When Cd5S5SeZn [P3m1] is calculated with LAK, the hole mass (harmonic mean over directions) is 0.510 m_e.
We ran DFT-PBE on Ge2Si [Imm2] (P = 2 GPa) and found that its hole mass (harmonic mean over directions) is 0.108 m_e.
When I8SnTi [P2] is calculated with DFT-PBE, the hole mass (harmonic mean over directions) is 0.685 m_e.
When AlGa2O6Sc [R3] ((0001) biaxial strain, ε_∥ = -2.25%, ε_⊥ = 0) is calculated with DFT (LDA), the hole mass (harmonic mean over directions) is 1.965 m_e, the energy relative to the unstrained cell is 18.71 meV/atom and the mean in-plane stress, positive in tension is -14.57 GPa.
We ran DFT (LDA) on ordered MoSSe0.5Te0.5 [P3m1] ((0001) plane strained biaxially by -1.2%) and found that its hole mass (harmonic mean over directions) is 0.835 m_e, its energy relative to the unstrained cell is 4.497 meV/atom and its mean in-plane stress, positive in tension is -3.106 GPa.
We ran optB88-vdW on cubic BaO3Ti [Pm-3m] (remark: doubtful) and found that its hole mass (harmonic mean over directions) is 1.136 m_e.
We ran DFT-PBE on Cs2S3 [Cmc2_1] and found that its hole mass (harmonic mean over directions) is 3.256 m_e.
We ran DFT-PBE on Hf2O8SiZr [Cm] (P = 5 GPa) (remark: doubtful) and found that its hole mass (harmonic mean over directions) is 2.463 m_e.
When AuCs [Pm-3m] (-2.25% [111] uniaxial strain) is calculated with optB88-vdW, the hole mass (harmonic mean over directions) is 0.161 m_e, the energy relative to the unstrained cell is 2.151 meV/atom and the uniaxial stress, positive in tension is -0.847 GPa.
When CuBiSeTe [R3m] is calculated with DFT-PBEsol (remark: doubtful: the gap is so narrow that the bands may be inverted), the hole mass (harmonic mean over directions) is 0.257 m_e.
We ran GFN1-xTB (tight binding) on ordered WSe0.25S1.75 [Cm] ((100) biaxial strain, ε_∥ = -3.6%, ε_⊥ = 0) (remark: doubtful) and found that its hole mass (harmonic mean over directions) is 2.588 m_e.
We ran DFT (LDA) on Mg6S3SeTe2 [P3m1] and found that its hole mass (harmonic mean over directions) is 0.482 m_e.